r2SCANh predicts that ordered Sr0.875Ca0.125Cu2SiSe4 (P1) has a magnetic moment of 0.0 μB per atom.
HSE gives Ba15MgHf4Ti12O48 (Cm) a magnetic moment of 0.0 μB per atom.
r²SCAN gives Co7SnSi16 (cobalt tin silicide) (Fm-3m) a magnetic moment of 0.0 μB per atom.
r²SCAN predicts that PdCu5Ga2 intermetallic (Pbam) has a magnetic moment of 0.0 μB per atom.